Within r2SCAN+rVV10, 2H-WTe2 (-0.8% uniaxial strain along [0001]) (remark: without LO-TO splitting) is found to have a highest Γ-point phonon frequency of 247 cm^-1. Within r2SCAN meta-GGA, BeOsPb [#107] (remark: without LO-TO splitting) is found to have a highest Γ-point phonon frequency of 471 cm^-1. Within r2SCAN meta-GGA, CuGa5Te8 [#111] (remark: without LO-TO splitting) is found to have a highest Γ-point phonon frequency of 235 cm^-1. BaHfSb2O8 [#164] was studied in DFT (PBEsol) (remark: without LO-TO splitting), where its highest Γ-point phonon frequency equals 926 cm^-1.